Calculated properties

Formula	Case	Theory	Remark	Shift of the electron barrier (doped less clean) [eV]
Sb in place of Si at the interface of TiSi(010) on Si(110)	0.8×10¹⁴ per cm²	r²SCAN	an idealized interface; this method failed its lab check	0.00
Te in place of Si at the interface of TiSi(010) on Si(110)	0.8×10¹⁴ per cm²	r²SCAN	an idealized interface; this method failed its lab check	-0.03
B substituting for Si at the NiSi(101)/Si(111) interface	1.95×10¹⁴/cm²	HSE06	the Fermi level reaches a band edge; an idealized interface; the same calculation in r2SCAN failed its lab check	0.61
Pt_Ti substitutional defect at the interface between TiN(001) and Si(001)	1.35×10¹⁴/cm²	r²SCAN	an idealized interface; this method failed its lab check	0.14
Co_Ni substitutional defect at the interface between NiSi(001) and Si(001)	0.56×10¹⁴/cm²	r²SCAN	an idealized interface; this method failed its lab check	-0.02
Ru_Ni at the NiSi(100)/Si(111) interface	1.3×10¹⁴/cm²	r²SCAN	an idealized interface; this method failed its lab check	0.10
P substituting for Ge at the NiGe(212)/Ge(001) interface	1.55×10¹⁴/cm²	r²SCAN	the Fermi level reaches a band edge; an idealized interface; this method failed its lab check	-0.01
O as an interstitial at the interface of CoSi2(111) on Si(111), type B	1.95×10¹⁴ per cm²	r²SCAN	an idealized interface; this method failed its lab check	-0.04
Pt in place of Ti at the interface of TiN(111) on 4H-SiC(0001)	3.05×10¹⁴ per cm²	r²SCAN	a lone dopant may differ; an idealized interface; this method failed its lab check on Si and Ge	-0.44
gallium replacing silicon at the interface between type-B CoSi₂(111) and Si(111)	1.95×10¹⁴/cm²	r²SCAN	an idealized interface; this method failed its lab check	0.05
N in place of C at the interface of Ti3SiC2(0001) on 4H-SiC(0001)	3.05×10¹⁴ per cm²	HSE06	an idealized interface; the same calculation in r2SCAN failed its lab check on Si and Ge	-0.16
Sb substituting for Si at the MoSi₂(110)/Si(001) interface	0.56×10¹⁴/cm²	r²SCAN	an idealized interface; this method failed its lab check	-0.05
interstitial chlorine segregated at the NiSi(001)/Si(001) interface	1.12×10¹⁴/cm²	HSE06	another sort of site lies lower; an idealized interface; the same calculation in r2SCAN failed its lab check	-0.15
Hf_Ni at the NiSi(100)/Si(111) interface	1.3×10¹⁴/cm²	r²SCAN	another sort of site lies lower; an idealized interface; this method failed its lab check	0.08
As in place of Si at the interface of C54-TiSi2(010) on Si(001)	1.35×10¹⁴ per cm²	HSE06	an idealized interface; the same calculation in r2SCAN failed its lab check	0.00
Se substituting for Ge at the NiGe(010)/Ge(001) interface	1.55×10¹⁴/cm²	r²SCAN	the Fermi level reaches a band edge; an idealized interface; this method failed its lab check	0.00
Pd_Ni substitutional defect at the interface between NiSi(001) and Si(001)	0.56×10¹⁴/cm²	r²SCAN	an idealized interface; this method failed its lab check	-0.01
B in place of Si at the interface of NiSi2(111) on Si(111), type B	0.49×10¹⁴ per cm²	r²SCAN	the Fermi level reaches a band edge; an idealized interface; this method failed its lab check	0.06
Mg-for-In substitution at the TiN/InP interface, TiN(001) ∥ InP(001)	1.43×10¹⁴/cm²	HSE06	a nearly equal site gives another shift; the Fermi level reaches a band edge; a coarse k-mesh; a lone dopant may differ; an idealized interface; the same calculation in r2SCAN failed its lab check on Si and Ge	0.76
S substituting for Ge at the NiGe(212)/Ge(001) interface	1.55×10¹⁴/cm²	HSE06	a nearly equal site gives another shift; a coarse k-mesh; an idealized interface; the same calculation in r2SCAN failed its lab check	-0.25
Zn substituting for Ga at the HfN(111)/GaN(0001) interface	0.71×10¹⁴/cm²	r²SCAN	another sort of site lies lower; an idealized interface; this method failed its lab check on Si and Ge	0.21
Cl as an interstitial at the interface of C49-TiSi2(021) on Si(110)	1.19×10¹⁴ per cm²	HSE06	another sort of site lies lower; an idealized interface; the same calculation in r2SCAN failed its lab check	-0.13
Se substituting for Si at the TiSi(010)/Si(110) interface	0.8×10¹⁴/cm²	r²SCAN	an idealized interface; this method failed its lab check	-0.02
Zr_Ni at the NiSi(100)/Si(111) interface	1.3×10¹⁴/cm²	r²SCAN	another sort of site lies lower; an idealized interface; this method failed its lab check	0.08
Al substituting for Si at the TiSi(010)/Si(110) interface	1.59×10¹⁴/cm²	r²SCAN	an idealized interface; this method failed its lab check	0.14
Al in place of Ge or Si at the interface of PtSi(110) on Si0.5Ge0.5(111)	1.25×10¹⁴ per cm²	r²SCAN	the Fermi level reaches a band edge; an idealized interface; this method failed its lab check	-0.01
C substituting for Si at the WSi₂(110)/Si(111) interface	1.95×10¹⁴/cm²	r²SCAN	a lone dopant may differ; an idealized interface; this method failed its lab check	0.31
Si in place of Ga at the interface of TiN(111) on GaN(10-10)	3.03×10¹⁴ per cm²	r²SCAN	another sort of site lies lower; a lone dopant may differ; an idealized interface; this method failed its lab check on Si and Ge	-0.26
fluorine at an interfacial interstitial position in the NiSi₀.₅Ge₀.₅(010)/Si₀.₅Ge₀.₅(001) contact	0.81×10¹⁴/cm²	r²SCAN	another sort of site lies lower; a nearly equal site gives another shift; the Fermi level reaches a band edge; an idealized interface; this method failed its lab check	0.02
F interstitial at the C54-TiSi₂(311)/Si(111) interface	1.3×10¹⁴/cm²	HSE06	another sort of site lies lower; an idealized interface; the same calculation in r2SCAN failed its lab check	0.01
H interstitial at the C54-TiSi₂(311)/Si(111) interface	1.3×10¹⁴/cm²	HSE06	an idealized interface; the same calculation in r2SCAN failed its lab check	-0.04
Bi substituting for Si at the WSi₂(110)/Si(111) interface	0.49×10¹⁴/cm²	r²SCAN	an idealized interface; this method failed its lab check	-0.16